PBE0-D3(BJ)//ωB97X-D3(BJ) predicts that the gas-phase ion-pair formation e⁻ + Ta(NtBu)Br2 → TaBr2⁻ + NtBu⁺ (rearranged) + e⁻ (remark: not checked against measurements; a ground state's spin is unsure) has an E$_{th}$ (thermochemical, 0 K) of 10.47 eV.
B2GP-PLYP-D3(BJ)//ωB97X-D3(BJ) predicts that the CI$_{2}$ + Cl⁺ + 2e⁻ channel in the electron ionization of gas-phase CClI$_{2}$ (remark: not checked against measurements) has an E$_{th}$ (thermochemical, 0 K) of 16.00 eV.
ωB97M-V//ωB97X-D3(BJ) predicts that dissociative ionization of gaseous MoO$_{2}$H$_{2}$ by electron impact to give rearranged MoO$_{2}$H⁺, neutral H and 2 outgoing electrons (remark: not checked against measurements; unsure, as CCSD(T) disagrees) has an E$_{th}$ (thermochemical, 0 K) of 10.78 eV.
B2GP-PLYP-D3(BJ)//ωB97X-D3(BJ) predicts that the gas-phase dissociative electron attachment e⁻ + Nb(OEt) → Nb + OEt⁻ (remark: not checked against measurements) has an E$_{th}$ (thermochemical, 0 K) of 2.72 eV.
B2GP-PLYP-D3(BJ)//ωB97X-D3(BJ) gives the gas-phase ion-pair formation e⁻ + SiMe(NCO) → SiMe⁺ + NCO⁻ + e⁻ (remark: not checked against measurements) an E$_{th}$ (thermochemical, 0 K) of 8.26 eV.
ωB97M-V//ωB97X-D3(BJ) predicts that the B(NH$_{3}$) + H⁺ + 2e⁻ channel in the electron ionization of gas-phase BH(NH$_{3}$) (remark: not checked against measurements; a ground state's spin is unsure) has an E$_{th}$ (thermochemical, 0 K) of 17.12 eV.
ωB97M-V//ωB97X-D3(BJ) gives the gas-phase ion-pair formation e⁻ + CuCp(OH2) → Cu(OH2)⁺ + Cp⁻ + e⁻ (remark: not checked against measurements) an E$_{th}$ (thermochemical, 0 K) of 7.37 eV.
r2SCAN-D4//ωB97X-D3(BJ) gives the gas-phase dissociative electron attachment e⁻ + CrCp2 → CrCp⁻ + Cp (remark: not checked against measurements) an E$_{th}$ (thermochemical, 0 K) of 2.92 eV.